Calculated properties

Crystal & Space group & System & Method & Remark & Formation energy [eV] \\
\hline
ordered PtS$_{0.5}$Se$_{0.5}$ & P$\bar{4}$m2 & neutral selenium vacancy, 32-atom cell, from the pure elements & DFT-HSE06 & doubtful: it includes the strain energy of another functional's geometry & 4.10 \\
MoSe$_2$Te$_4$W$_2$ & P3m1 & neutral tellurium vacancy (site 4 of 4), 36-atom cell, from the pure elements & BEEF-vdW & doubtful: it includes the strain energy of another functional's geometry & 2.00 \\
Cu$_2$NiZn$_3$ & P$\bar{3}$m1 & neutral antisite copper on the zinc sublattice (next to 7 Cu and 1 Ni), 36-atom cell, from the pure elements & DFT-PBEsol & doubtful & 0.31 \\
BaLi$_2$Sb$_2$Sr & P$\bar{3}$m1 & neutral antisite strontium on the lithium sublattice, 24-atom cell, from the pure elements & DFT-r2SCAN & - & 1.42 \\
MnN$_2$W & P6$_3$/mmc & neutral manganese vacancy, 32-atom cell, from the pure elements & MACE-MPA-0 (machine-learned potential) & - & 0.11 \\
Ruddlesden-Popper Cu$_2$F$_7$K$_3$ & - & neutral potassium vacancy (12-fold site), 24-atom cell, from the pure elements & DFT-HSE06 & doubtful: it includes the strain energy of another functional's geometry & 5.12 \\
As$_3$Cu$_4$GeSr$_2$ & P$\bar{4}$m2 & neutral antisite germanium on the arsenic sublattice (5-fold site), 30-atom cell, from the pure elements & r²SCAN+SOC & doubtful: it includes the strain energy of another functional's geometry & 0.95 \\
BaIn$_3$Ru & Pm$\bar{3}$m & neutral indium vacancy, 40-atom cell, from the pure elements & DFT-PBEsol & - & 2.25 \\
C$_3$Si$_7$ & I$\bar{4}$m2 & neutral carbon vacancy (site 2 of 2), 50-atom cell, C-rich & mBEEF & doubtful: it includes the strain energy of another functional's geometry & 4.11 \\
Ta8Nb5 & P-1 & neutral Nb-on-Ta antisite (site 4 of 4), 26-atom cell, Ta-rich & AM05 & doubtful: it includes the strain energy of another functional's geometry & -0.02 \\
La$_2$Pd$_3$Zn$_6$ & P31m & neutral zinc interstitial, 33-atom cell, from the pure elements & rev-vdW-DF2 & doubtful: it includes the strain energy of another functional's geometry & 0.90 \\
LaRhSn$_5$ & P4/mmm & neutral tin vacancy (12-fold site), 28-atom cell, from the pure elements & DFT-HSE06 & doubtful: it includes the strain energy of another functional's geometry & 0.26 \\